First-principles data

formula  space group  theory  magnetization M [μ_B/atom]
AgLuS2  I41md  r2SCAN+rVV10  0.0